r2SCAN meta-GGA run on orthorhombic calcium gallium oxide Ca₃Ga₂O₆ [Pmc2₁] finished: E_form = -2.65 eV atom⁻¹
r2SCAN meta-GGA run on trigonal scandium rhodium fluoride ScRh₂F₉ [P321] finished: elongation ratio of the Wulff shape = 1.2, flatness of the Wulff construction = 1, average surface energy of the equilibrium crystal shape = 0.82 J/m², energy of formation for a particle 5 nanometres in size = -2.490 eV atom⁻¹, proportion of the equilibrium crystal habit covered by {0001} faces = 0.0 %
an independent-particle absorption spectrum (r²SCAN, shifted to HSE06's gap) run on cubic Mg₃NF₃ [Pm-3m], gap: HSE06, wavelength: 589, thickness: 500 finished: computed absorption onset offset E_onset − Eg = 0.01 eV, optical constant n at 589 nm = 1.61, optical birefringence at 589 nm = 0.000
r2SCAN meta-GGA run on monoclinic titanium selenide Ti₁₁Se₄ [C2/m] finished: shear modulus μ = 71 GPa, E = 179 GPa
r2SCAN meta-GGA run on orthorhombic nickel zirconium germanide Ni₂ZrGe [Pnma] finished: V/N = 14.3 Å^3/atom
r2SCAN meta-GGA run on GaAlP2 [I-42d] finished: total (electronic + ionic) dielectric constant ε0 for screening of a point charge = 10.4
DFT (PBEsol) run on monoclinic Ba₇Ca(O₂)₈ [Cm] finished: B0 = 72 GPa
r2SCAN meta-GGA run on Mn2FeIr [F-43m] finished: density ρ = 10.92 g cm⁻³, ΔE vs. competing phases = 92 meV per atom, crystal binding energy relative to isolated atoms = 4.77 eV atom⁻¹, D(EF) = 0.20 per eV per atom
r2SCAN meta-GGA run on α-pentatantalum trisilicide finished: E_form = -0.62 eV atom⁻¹; vs measured: formation enthalpy = -334.7 kJ/mol (tetragonal, 298 K)
r2SCAN meta-GGA run on CrP2 [C2/m], interstitial B finished: single-atom boron binding energy in the host = -2.27 eV, partial atomic volume of a single added B atom = 8.1 Å^3, change in total magnetization of the cell upon insertion of one B atom = 0.00 Bohr magnetons
r²SCAN+rVV10 run on Ni2BiTe [P-6m2] finished: density ρ = 10.22 g cm⁻³, ΔE vs. competing phases = 26 meV per atom, crystal binding energy relative to isolated atoms = 3.82 eV atom⁻¹, D(EF) = 0.62 per eV per atom
r2SCAN meta-GGA run on cubic zirconium gallium arsenide ZrGa₂₆As₂₇ [F-43m] (remark: the magnetic order is undecided) finished: magnetization M = 0.02 μB per atom
r2SCAN meta-GGA run on hexagonal intermetallic HfNiGa [P-62m] finished: B0 = 163 GPa
r2SCAN meta-GGA run on monoclinic hafnium tungstate [P2/c], (0 1 0) facet finished: surface energy per unit area = 0.36 J/m²
r²SCAN+U run on Ca2CrTaO6 [P21/c] finished: V/N = 11.5 Å^3/atom
r²SCAN+rVV10 run on tetragonal Mg₂OSe [P4/nmm] finished: V/N = 15.1 Å^3/atom